First-principles data

## rhombohedral NiPuF$_{6}$ (space group R$\bar{3}$, No. 148)
r2SCAN+U results
avg. Bader vol. (Ni): 8.7 Å^3
avg. Bader vol. (Pu): 16.4 Å^3
avg. Bader vol. (F): 15.4 Å^3

## Sc4Ir3Pd (space group P4/mmm)
r2SCAN results
avg. Bader vol. (Sc): 9.8 Å^3
avg. Bader vol. (Ir): 24.8 Å^3
avg. Bader vol. (Pd): 21.4 Å^3

## monoclinic BaPd$_{3}$Bi$_{2}$ (space group C2/m, No. 12)
r2SCAN results
avg. Bader vol. (Ba): 26.6 Å^3
avg. Bader vol. (Pd): 21.8 Å^3
avg. Bader vol. (Bi): 26.8 Å^3

## hexagonal EuPd$_{2}$Pt$_{3}$ (space group P6/mmm, No. 191)
r2SCAN results
avg. Bader vol. (Eu): 18.2 Å^3
avg. Bader vol. (Pd): 16.3 Å^3
avg. Bader vol. (Pt): 19.6 Å^3

## LaNbO4 (space group I41/a)
r2SCAN results
avg. Bader vol. (La): 17.6 Å^3
avg. Bader vol. (Nb): 10.3 Å^3
avg. Bader vol. (O): 14.3 Å^3

## monoclinic LuNi$_{2}$B$_{2}$ (space group C2/c, No. 15)
r2SCAN results
avg. Bader vol. (Lu): 13.6 Å^3
avg. Bader vol. (Ni): 12.8 Å^3
avg. Bader vol. (B): 9.3 Å^3

## WCoNiRu (space group Pmmm)
r2SCAN results
avg. Bader vol. (W): 13.6 Å^3
avg. Bader vol. (Co): 10.8 Å^3
avg. Bader vol. (Ni): 11.1 Å^3
avg. Bader vol. (Ru): 14.7 Å^3

## orthorhombic CuSnAsS$_{4}$ (space group Imma, No. 74)
r2SCAN results
avg. Bader vol. (Cu): 14.2 Å^3
avg. Bader vol. (Sn): 14.9 Å^3
avg. Bader vol. (As): 15.4 Å^3
avg. Bader vol. (S): 24.3 Å^3

## tetragonal Ca$_{2}$Ni$_{4}$GeP$_{3}$ (space group P$\bar{4}$m2, No. 115)
r2SCAN results
avg. Bader vol. (Ca): 12.2 Å^3
avg. Bader vol. (Ni): 12.9 Å^3
avg. Bader vol. (Ge): 15.8 Å^3
avg. Bader vol. (P): 18.2 Å^3

## hexagonal Ta$_{2}$V$_{3}$Pt (space group P6$_{3}$/mmc, No. 194)
r2SCAN results
avg. Bader vol. (Ta): 16.5 Å^3
avg. Bader vol. (V): 12.0 Å^3
avg. Bader vol. (Pt): 21.8 Å^3

## monoclinic Ra$_{2}$HOAt (space group C2/m, No. 12)
r2SCAN+rVV10 results
avg. Bader vol. (Ra): 33.0 Å^3
avg. Bader vol. (O): 20.3 Å^3
avg. Bader vol. (H): 13.6 Å^3
avg. Bader vol. (At): 57.8 Å^3

## monoclinic SrSnSe$_{2}$ (space group P2$_{1}$/m, No. 11)
r2SCAN+rVV10 results
avg. Bader vol. (Sr): 19.3 Å^3
avg. Bader vol. (Sn): 25.4 Å^3
avg. Bader vol. (Se): 36.1 Å^3